{"formula": "TiSn3S5Se3", "sg": "P1", "case": "neutral Sn vacancy (site 1 of 3), 24-atom cell, from the pure elements", "xc": "HSE06+D3(BJ)", "remark": "doubtful: it includes the strain energy of another functional's geometry", "E_f [eV]": 3.6}
{"formula": "GeNbTa", "sg": "Pnma", "case": "(001) surface plane, 12.7 Å film", "xc": "SevenNet-l3i5 (machine-learned potential)", "specific surface energy [J m-2]": 1.8}
{"formula": "AgBaSb", "sg": "I4_1md", "xc": "HSE06 hybrid DFT", "calculated min. direct gap [eV]": 0.827}
{"formula": "AlCNZr3", "sg": "P-3m1", "case": "tantalum atom occupying a zirconium lattice site (TaZr) (next to 3 C), 1 in 18", "xc": "HSEsol", "DOS within ~0.4 eV of EF [states/eV per atom]": 0.298}
{"formula": "NaLa2TlTe4", "sg": "P2/m", "case": "neutral Cu interstitial, 32-atom cell, from the pure elements", "xc": "vdW-DF3-opt2", "remark": "doubtful: it includes the strain energy of another functional's geometry", "E_f [eV]": 1.2}
{"formula": "Se8SnTaZr2", "sg": "Pm", "case": "sheet, 2 layers", "xc": "rVV10", "remark": "doubtful", "E_vac − EF [eV]": 5.6}
{"formula": "CuLaSe3Sr", "sg": "P2_1/m", "case": "(010) surface plane, 4.1 Å film", "xc": "DFT (PBEsol)", "CBM depth below vacuum [eV]": 3.0}
{"formula": "Co2MgZr", "sg": "Fm-3m", "case": "(110) surface plane, 8.6 Å film", "xc": "HSE06 hybrid DFT", "calculated electronic band gap [eV]": 0.0}
{"formula": "berndtite (S2Sn)", "sg": "P-3m1", "xc": "HSE06 hybrid DFT", "calculated electronic band gap [eV]": 2.3, "observed": "band gap 2.22 eV (hexagonal, 300 K)"}
{"formula": "monoclinic O3Sc2", "case": "phosphorus atom occupying an oxygen lattice site (PO) (site 3 of 5), 1 in 27", "xc": "MACE-MPA-0 (machine-learned potential)", "substitution energy [eV]": 7.7}
{"formula": "AuCu5Sn6", "sg": "P-3m1", "xc": "DFT (PBEsol)", "ΔHf [eV/atom]": -0.1}
{"formula": "ordered W0.5Mo0.5", "case": "(100) film, about 8 Å thick, with Ta for the outermost Mo", "xc": "rev-vdW-DF2", "E_vac − EF [eV]": 4.3}